crystal; case; functional; remark; vacancy formation energy Ev^f (Si) [eV]
Si self-diffusion along the Σ9 (221)[1-10] symmetric tilt grain boundary in diamond-cubic Si; charge 0; DFT-HSE06; "not checked against measurements; not relaxed in its magnetic state"; 3.63